First-principles data

With rMS-RPBEl, we obtain for Be2SiCN4 [I212121] (remark: doubtful: the cell and its end members may not have kept one structure) a ΔE_mix vs. I-42d BeCN2 and I-42d BeSiN2 of 183.3 meV per atom.